Calculated properties

crystal  case  functional  remark  stable charge state at the VBM of GaN [e]  stable charge state at the CBM of GaN [e]
near-interface V_Al in a pseudomorphic Al₀.₅Ga₀.₅N/GaN(0001) heterostructure  6.0 Å into the Al0.5Ga0.5N from interface 2, the N face, (000-1), of GaN against Al0.5Ga0.5N, at a site bonded to 4 N  r²SCAN  one site in one model; shallow levels aren't counted  0.00  -3